Crystal  Space group  Functional  Field gradient Vzz (Sr) [×10²¹ V/m²]  Field gradient's asymmetry (Sr)  Quadrupole coupling size (Sr) [MHz]  Highest NQR line (Sr) [MHz]  Field gradient Vzz (Ga) [×10²¹ V/m²]  Field gradient's asymmetry (Ga)
Sr2GaNbO6  I4/m  r2SCAN  -2.22  0.00  16.4  2.73  0.34  0.00